First-principles data

Q: What does r²SCAN+rVV10 give for zinc blende AlN with Zn on 25% of the cation sites and Ge on 25% of the cation sites (stress-free, one quasi-random Al24Zn12Ge12N48 cell)?
A: The mean net Bader charge of Al is 2.49 e, the mean net Bader charge of Ge is 2.05 e, the mean net Bader charge of Zn is 1.10 e and the mean net Bader charge of N is -2.04 e.

Q: What does r²SCAN+rVV10 give for B4 Al₀.₆₇Sc₀.₃₃N with 8.33% As occupancy of the anion site (stress-free, one quasi-random Al32Sc16N44As4 cell)?
A: The mean net Bader charge of Al is 2.48 e, the mean net Bader charge of Sc is 1.86 e, the mean net Bader charge of N is -2.30 e and the mean net Bader charge of As is -1.99 e.

Q: What does r²SCAN+rVV10 give for zinc-blende Al₀.₆₇Sc₀.₃₃N co-doped with 2.08% Si on the cation sublattice and 2.08% C on the anion sublattice (stress-free, one quasi-random Al31Sc16SiCN47 cell)?
A: The mean net Bader charge of Al is 2.48 e, the mean net Bader charge of Sc is 1.87 e, the mean net Bader charge of Si is 3.04 e, the mean net Bader charge of N is -2.27 e and the mean net Bader charge of C is -2.98 e.

Task: estimate the r²SCAN+rVV10 result for (Al, Mo)-codoped t-HfO₂ (P42/nmc) with dopants on 12.5% and 6.25% of cation sites, respectively (stress-free, one quasi-random Hf26Al4Mo2O64 cell) (remark: the tetragonal cell is distorted, and is tetragonal only on average).
Answer: mean net Bader charge of Al 2.59 e, mean net Bader charge of Hf 2.73 e, mean net Bader charge of Mo 2.85 e and mean net Bader charge of O -1.36 e